Simulation summary

Formula & Space group & Case & Method & Remark & Result \\
\hline
N at the Rh(111)/N-terminated TiN(111) coincidence interface & - & one solute atom per 1.00 nm², matched at 16:13 surface cells, rotated by 13.9°, TiN strained by -0.4% and -0.4% & RPBE & the same calculation in r2SCAN missed its lab check; an idealized interface, with no sites tried inside the TiN & Rice-Wang embrittlement energy per solute atom, signed negative for embrittlers and positive for cohesion enhancers, solute ending up on the Rh fracture surface -1.65 eV \\
4H-SiC(0001), with one H on each top Si atom & - & etch step (*C)3SiH + OH(g) → (*C)3Si• + H2O(g) (OH• taking H), 0.98 nm² cell & rev-vdW-DF2//r²SCAN+rVV10 & not checked against measurements; on the hexagonally stacked one of this polytype's two terraces & ΣE(isolated products) − ΣE(isolated reactants) -1.49 eV; energy of the adsorbed products relative to the separated reactants -1.64 eV; desorption energy E_des of the volatile product 0.16 eV \\
the aqueous cleavage of the Si-H bond of Si(OSiH3)3-H (a cluster model of silicon's native oxide) by HF with HCl & - & 3 further explicit waters, etchant at 1 mol/L, its parts already together, associative path & PBE0-D3(BJ)/SMD//B3LYP-D4 & this method missed its lab check; the change with temperature is unreliable & log₁₀(k_TST/s⁻¹) per bond (80 °C, [preassociated etchant] = 1 M) -2.9 \\
alpha-silicon nitride & - & Sr substitutional on Si (Sr_Si), on the 6c site with 4 N neighbours at a mean 1.74 Å, in the growth that favours it most, with chemical potentials relative to the elements of -2.25 eV for Sr and -1.6 eV for Si & r²SCAN with HSE06 band edges & not converged with the cell's size; an unsure finite-size correction; not checked against measurements & defect formation energy at the valence band maximum (q = +4) 4.39 eV; defect formation energy at the valence band maximum (q = +3) 3.97 eV \\
low-density amorphous InGaZnO4 (4.75 g/cm³) & - & Ga atom (bonded to 4 O; 2.74 Å from the defect) at an O vacancy (charge +2; the missing O was bonded to 2 In and 1 Ga; nearest metals In at 1.9 Å, In at 2.5 Å, Ga at 2.7 Å, Ga at 3.4 Å and In at 3.8 Å) & r²SCAN & such values missed their lab check; a learned potential made the glass & nuclear quadrupole coupling constant C_Q of ⁷¹Ga -24.1 MHz; electric field gradient asymmetry parameter 0.39 \\
amorphous phase of In-Ga-Zn-O with 5:1:6 cation stoichiometry & - & Ga atom (bonded to 5 O; 3.97 Å from the defect) at an O vacancy holding one H (charge +1; as H on metal; the missing O was bonded to 1 In and 3 Zn; nearest metals Zn at 1.8 Å, In at 2.1 Å, Zn at 2.4 Å, Zn at 2.4 Å and In at 3.6 Å) & LAK on r²SCAN geometries & such values missed their lab check; a learned potential made the glass & nuclear quadrupole coupling constant C_Q of ⁷¹Ga -23.4 MHz \\
m-hafnium oxide & - & Li substitutional on Hf (Li_Hf) & HSE06 & - & most positive stable charge state 1 e; lower limit of the stable charge states -3 e \\
single Rh adatom on Ir_1ML/Rh(111) (pseudomorphic) & - & - & transition-state theory on PBEsol & not checked against measurements; the added element's arrangement is assumed & hop frequency per pathway in the easiest direction at 25 °C 2.3e+08 s⁻¹; hop frequency per pathway in the easiest direction at 100 °C 1.5e+09 s⁻¹; hop frequency per pathway in the easiest direction at 250 °C 1.2e+10 s⁻¹; hop frequency per pathway in the easiest direction at 400 °C 3.9e+10 s⁻¹ \\
Si dangling bond with mixed back-bonding (two C, one N) near nitrided-SiO2-covered 4H-SiC(11-20) & - & 0.6 Å into the 4H-SiC from interface 1, total charge 0, reaction: Si-H + HF → Si-F + H2 & r²SCAN & one path at one site in one model; the products have a lower arrangement; only H's modes are counted; not checked against measurements & ΔZPE of the forward barrier for H -0.131 eV; ZPE(TS) − ZPE(initial state), D isotope -0.093 eV; zero-point shift of the backward barrier, protium -0.050 eV; zero-point energy correction to the reverse barrier for deuterium -0.035 eV; reaction-energy shift from zero-point motion for ¹H -0.081 eV; ΔE_ZPE (reaction, D) -0.057 eV \\
gas-phase reaction [InMe2(NEt2)]2 → 2 InMe2(NEt2) & - & - & r²SCAN-D4//PBE0-D3(BJ) & not checked against measurements & ΔH_diss at 298 K 202.8 kJ mol⁻¹ \\
hydrogenated amorphous silicon carbonitride (SiCN:H) with 39% H (modelled as Si36N22C28H54) & - & reaction Si-H + H2O → Si-OH + H2 of one molecule with one Si-H bond, at one 1.49 Å bond picked as typical, with the attacked Si bonded to 1 H and 3 C, and the leaving H to 1 Si & r²SCAN+rVV10 & the glass is a bond-switching model & ZPVE contribution to the reactant-complex energy (w.r.t. the infinitely separated molecule and glass) 0.07 eV; ZPE correction to the barrier measured from the separated reactants (free gas and empty glass) -0.04 eV; ZPE correction to the reaction energy (relative to the free gas and the empty glass, by-product removed to the gas phase) -0.15 eV \\
alpha-quartz silica & P3221, #154 & Mg substitutional on Si (Mg_Si), charge -2, C2 symmetry & HSE06 at r²SCAN's lattice & - & average Mg–O bond length over 4 bonds to the defect Mg 1.886 Å \\
CH3-precovered Mo(110) (3.6 CH3 per nm²) with adsorbed Al(CH3)3 & - & 1.12 nm² cell & RPBE//rev-vdW-DF2 & the same calculation in rev-vdW-DF2 missed its lab check on clean surfaces & adsorption energy, with more negative values meaning stronger binding 0.05 eV \\
the gas-phase reaction TaH3 → TaH2 + H & - & - & ωB97M-V//PBE0-D3(BJ) & not checked against measurements; spin-orbit coupling is treated only roughly & DH_298 (bond dissociation enthalpy) 313.1 kJ mol⁻¹; ΔG_rxn at 298 K and 1 bar 281 kJ mol⁻¹; ΔG_rxn at 500 K and 1 bar 258 kJ mol⁻¹; ΔG_rxn at 700 K and 1 bar 235 kJ mol⁻¹ \\
PbTiO3 in its perovskite form & - & (001) film at +1% biaxial strain, space group Amm2 & LDA & not checked against measurements & deformation energy vs. the unstressed lattice 17.7 meV per formula unit; ½(σ_11 + σ_22) in the film plane (positive when tensile) 1.5 GPa \\
HZO & Pc, #7 & Zr vacancy defect (Vac_Zr), net spin 0 μB at charge -2 and 1 μB at charge -3, in a metastable form at charge -2 & HISS & a lower electronic state was found; one charge is never the lowest (negative U); one vibration describes it poorly; the host also self-traps holes; from an extrapolated curve; such barriers missed their lab check, and real ones can be far lower & Marcus-theory energy barrier to hole capture, initial charge -3 0.22 eV \\
amorphous Al2O3 on an amorphous InGaZn4O7 substrate & - & O atom (bonded to 2 Zn at 1.92 to 2.04 Å and 1 In at 2.04 Å; 6.6 Å into the amorphous InGaZn4O7 from the interface) in a stack & HSE06 & one small model of the interface & ground-state O partial charge from intrinsic atomic orbitals -1.19 e \\
SiMe3(NMe2) adsorbed on Si(111), with one H on each top Si atom & - & coverage 0.87 per nm², intact & RPBE-D3//r²SCAN+rVV10 & not checked against measurements & E_ad (negative values indicate attraction to the surface) -0.40 eV \\
Rh_1 on clean RuAl(110) & - & - & rev-vdW-DF2 & the same calculation in r2SCAN+rVV10 missed its lab check on barriers & lowest hopping diffusion barrier 0.480 eV \\
Mg/Nb co-substituted wurtzite GaN with cation-site fractions of 8.33% Mg and 4.17% Nb & - & stress-free, one quasi-random Ga42Mg4Nb2N48 cell & r²SCAN+rVV10 & - & average Bader charge per Ga atom 1.66 e; average Bader charge per Mg atom 1.70 e; average Bader charge per Nb atom 2.37 e; average Bader charge per N atom -1.69 e \\
cyclo[C(CHCH)CH(O)CHCHCHCH]* → cyclo[C(CHC)CH(O)CHCHCHCH]* + H* on Ru(10-15) & - & - & RPBE//rev-vdW-DF2 & - & transition-state energy relative to the adsorbed reactant 0.04 eV \\
loss of a C atom from CNH2* to the Co(0001) surface, leaving NH2* + C* & - & - & rev-vdW-DF2 & - & d(C–N) at the transition state for the bond being cleaved 2.02 Å; ν_imag of the transition state (magnitude, slab frozen) 435 1/cm; q_ads(TS), net Bader charge -0.74 e; ZPVE correction to the forward barrier height -0.04 eV \\
dissociative (e,2e) reaction of gas-phase IrHF leading to neutral IrF and the H⁺ ion & - & - & B2GP-PLYP-D3(BJ)//ωB97X-D3(BJ) & not checked against measurements; includes a large, rough spin-orbit shift; a ground state's spin is unsure & thermochemical onset at 0 K 16.40 eV \\
bare (001) surface of C54-TiSi2 & - & surface Ti atom (bonded to 8 Si, and to Co of the adsorbate; level with the adsorbate-free surface's top heavy atom) beside reacted CoCp(CO)2 (split into C5H5Co (on Si and Ti), CO (on Ti) and CO (on Si and Ti)), coverage 0.64 per nm² & r²SCAN ΔSCF on r²SCAN+rVV10 geometries & its lab check passed, but had no case like this; the thin slab distorts; the surface is metastable, as it has a lower form; other products may be lower & ΔBE(Ti 2p3/2) vs. the substrate peak 0.64 eV; Ti 2p3/2 initial-state shift vs. the substrate line 0.96 eV; Ti 2p3/2 core-level shift from the substrate line (final-state part only) -0.32 eV \\
intermediate in the aqueous cleavage of the Si-N bond of Si(OH)3-N(SiH3)2 (a cluster model of silicon nitride) by water (helped by HF) & - & 3 further explicit waters, etchant at 1 mol/L, associative path; at this point: adduct & ωB97M-V/SMD//B3LYP-D4 & - & Si-N Wiberg bond order (bond to the leaving group) 0.40; partial charge on the central Si from IAO population analysis 1.85 e; leaving-nitrogen IAO charge -1.09 e \\
Ge dangling bond with mixed back-bonding (two Si, one Ge) near SiO2-covered relaxed Si0.5Ge0.5(001) & - & 0.9 Å into the Si0.5Ge0.5 from interface 1 & HSE06 & one site in one model; one charge is only metastable; this method failed its lab check on Si and SiC & E(+1/0) − E_V, with E_V of Si0.5Ge0.5 -0.40 eV; E_CBM(Si0.5Ge0.5) − ε(+1/0) 1.33 eV; ε(+1/0) − E_VBM, a-SiO2 3.87 eV; energy from the +1/0 transition level up to the amorphous SiO2 CBM 3.60 eV \\
the gas-phase dissociation WFCl3 → WCl3 + F & - & - & CCSD(T)//ωB97X-D3(BJ) & not checked against measurements & bond dissociation energy D_0 5.00 eV \\
a Si dangling bond (backed by three Si) near the interface of La-doped HfO2/SiO2 on Si(001) & - & 0.7 Å into the Si from interface 1, the upper (001) face of Si against SiO2 & HSE06 & one site in one model; shallow levels aren't counted & stable charge state q for E_F = E_V (Si) 1 e; stable charge state with the Fermi level at the conduction band minimum of Si -1 e \\
Si(001)-(2×1):H surface with SB steps of the rebonded type, bare only at the reaction site & - & reaction AsH3(g) → AsH2* + H* (dissociative adsorption) at two neighbouring rebonded atoms at a step's foot (bare Ge and bare Ge), 4.73 nm² cell & rev-vdW-DF2//r²SCAN+rVV10 & not checked against measurements & adsorption energy before reaction (negative if bound) -0.78 eV; energy of reaction, from isolated reactants to product -2.05 eV \\
aluminum & Fm-3m, #225 & brittle cleavage on a (111) plane containing an interstitial oxygen layer, 3.63 O per nm² or 1 per 4 primitive cells of the plane, neutral cell, cut between atomic planes 2.30 Å apart & r²SCAN & - & traction at a rigid opening displacement of 2.2 Å 1.76 GPa \\
carbon & Fd-3m, #227 & B on a lattice site (B_C), charge -1, no free-carrier scattering & HSE06 (partly with r²SCAN force constants) + T-matrix and Boltzmann transport & the same calculation in r2SCAN missed its lab check on dopants that give free carriers & phononic thermal conductivity at 300 K with 1 × 10¹⁷ defects per cubic centimeter 2620 W/(m·K); 300 K lattice thermal conductivity at a defect density of 1E18 cm-3 2610 W/(m·K); lattice heat conductivity for 1 × 10¹⁹ defects per cubic centimeter at 300 K 2580 W/(m·K); phonon thermal conductivity at 300 K and a defect density of 1 × 10²⁰ cm⁻³ 2290 W/(m·K); k_L (300 K, defect conc. 1e21 cm⁻³) 1440 W/(m·K) \\
GaN, layered hexagonal, buckling suppressed by constraint, Sc dopant on 41.7% of cation sites & - & clamped to the wurtzite phase's (0001) plane at -2% biaxial strain, one quasi-random Ga28Sc20N48 cell & r²SCAN+rVV10 & the same calculation in HSE06 missed its lab check & calculated band gap (counting any defect levels) 2.51 eV \\